Computed values

When a Si dangling bond (backed by two Si and one O) with P in place of the Si near the interface of HfSiO4 on Si(001) (0.6 Å into the Si from interface 2, the lower (001) face of Si against HfSiO4) is calculated with HISS (remark: one site in one model; shallow levels aren't counted), the stable charge q for E_V ≤ E_F ≤ E_C of Si is 0.00 e.
When an O vacancy with added H and OH near the interface of SiO2 on Si(001) (model 3) (at a depth of 5.6 Å in amorphous SiO2 from interface 1) is calculated with HISS (remark: one site in one model; shallow levels aren't counted; a lower structure may be missing), the stable charge q for E_V ≤ E_F ≤ E_C of Si is 0.00 e.